r2SCAN predicts that tetragonal Ge₄IrPt₃Y₂ [P-4m2] has a ħω_p of 4.46 eV, a root-mean-square Fermi velocity of 5.64 ×10⁵ m/s, an interconnect figure of merit ρλ of 14.6 ×10⁻¹⁶ Ω m², a ħω_p,min of 4.45 eV, a ħω_p (max) of 4.47 eV and a resistivity–mean free path product along the best axis of 14.4 ×10⁻¹⁶ Ω m².
r²SCAN+rVV10 predicts that orthorhombic DyRbTe₃Zn [Cmcm] has a B/G of 1.74, a longitudinal sound velocity of 2.70 km/s, a transverse acoustic velocity of 1.54 km/s, an average acoustic velocity of 1.71 km/s, a Θ_D of 158 K and a minimum lattice contribution to the thermal conductivity of 0.31 W m-1 K-1.
r²SCAN+rVV10 gives triclinic PtC₈H₁₂S₄ [P-1] a centroid of the occupied S 3p PDOS (E_VBM = 0) of -3.70 eV.
r²SCAN+rVV10 predicts that tetragonal BeMgTe₂ [P-4m2] has a number of electrons in occupied 5s states per Te atom of 1.6, a centroid of the occupied Te 5s PDOS (E_VBM = 0) of -10.63 eV, a number of electrons in occupied 5p states per Te atom of 4.7 and a centroid of the occupied Te 5p PDOS (E_VBM = 0) of -2.14 eV.
r2SCAN predicts that tetragonal CrHf₂In [P4/mmm] has an unscreened free-carrier plasma energy ħω_p of 3.20 eV, a minimum unscreened plasma energy over polarizations of 1.90 eV, a lowest bulk plasmon energy of 15.68 eV, a solar absorptance α_s (opaque) of 48 %, a visible transmittance T_vis at a film thickness of 10 nm of 18 % and a bandwidth of hyperbolic dispersion of 0.00 eV.
r²SCAN+U gives monoclinic HgNiO₆Pu [C2/c] a principal EFG component V_zz at the Ni site of 1.49 ×10²¹ V/m², a nickel electric field gradient (EFG) asymmetry parameter of 0.79, a Ni quadrupolar coupling constant C_Q (absolute value) of 5.84 MHz and a highest-frequency Ni NQR line of 3.21 MHz.
r²SCAN+rVV10 predicts that rhombohedral ordered SnTe₀.₅Se₀.₅ [R3m] has a mean net atomic charge of Sn from Bader analysis of 0.75 e, a mean net atomic charge of Te from Bader analysis of -0.64 e and a mean net atomic charge of Se from Bader analysis of -0.86 e.
r2SCAN predicts that monoclinic Ba₂CaCu₃F₁₄ [C2/c] has a second-order elastic constant C44 of 32.7 GPa, a second-order elastic constant C55 of 26.0 GPa, a second-order elastic constant C66 of 33.3 GPa, a second-order elastic constant C15 of -0.9 GPa, a second-order elastic constant C25 of -2.7 GPa and a second-order elastic constant C35 of 2.2 GPa.
r²SCAN+rVV10 predicts that monoclinic F₁₂Sb₂Xe [P2₁] has an average electron effective mass of 5.80 m_0.
r²SCAN+U predicts that monoclinic CoNa₂O₆Te [Cc] has a volume per atom of 12 Å³/atom.
r2SCAN predicts that orthorhombic EuH₉Re [Cmcm] has a volume per atom of 9 Å³/atom.
r²SCAN+rVV10 predicts that monoclinic Br₅CsLiY [C2/c] has a mean net atomic charge of Cs from Bader analysis of 0.86 e, a mean net atomic charge of Li from Bader analysis of 0.90 e, a mean net atomic charge of Y from Bader analysis of 2.10 e and a mean net atomic charge of Br from Bader analysis of -0.77 e.